DFT results

When stishovite (SiO2) (#136) (uniaxial strain ∥ [100]: +1.5%) is calculated with PBE+D2, the ⟨ε∞⟩ is 3.453. In experiments on unstrained SiO2 (amorphous), the electronic permittivity is 2.13 (293 K, square of refractive index).
We ran r²SCAN on trigonal MgZn5STe5 (#156) and found that its heat of formation is -0.66 eV atom⁻¹.
We ran PBE+U on tetragonal EuRh2SiP (#139) and found that its largest local spin magnetic moment μ_spin is 6.650 Bohr magnetons.
We ran PET-OMat-S (machine-learned potential) on hexagonal Ti6SeS5 (#187) and found that its bulk modulus is 133 GPa.
We ran GGA-PBE on orthorhombic TiVW2N2 (#20) and found that its V/N is 11.7 Å^3/atom.
When B2 AlPt (#221) is calculated with r²SCAN, the V/N is 14.4 Å^3/atom.
We ran GGA-PBE on monoclinic Sn2Ge5Si5 (#6) and found that its calculated energy gap is 0.00 eV.
We ran GGA-PBEsol on tetragonal BaFe2PAs (#107) (uniaxial strain ∥ [110]: +1.2%) and found that its DOS within ~0.2 eV of EF is 0.557 states/eV per atom, its strain energy is 1.257 meV per atom and its tension-positive uniaxial stress is 1.930 GPa.
When orthorhombic HfSnO4 (#65) is calculated with DFT-LDA, the V/N is 12.2 Å^3/atom.
When a sheet of Zr2SnPtSe8 is calculated with DFT-LDA, the calculated direct band gap is 0.335 eV.
When trigonal ZrTiO4 (#164) is calculated with GGA-PBE (remark: doubtful: it includes the strain energy of another functional's geometry), the heat of formation is -2.95 eV atom⁻¹. Measurements on ZrTiO4 (Pbcn) find a formation enthalpy of -2024.1 kJ/mol (298 K).
When LiAgCl2 (R-3m) (-1% uniaxial strain along [0001]) is calculated with GGA-PBEsol, the V/N is 18.4 Å^3/atom.